DFT results

Task: estimate the DFT-r2SCAN result for tetragonal PtRu4Sc5 (101) (space group P4/mmm) (film 6.2 angstroms in thickness).
Answer: workfunction 3.35 eV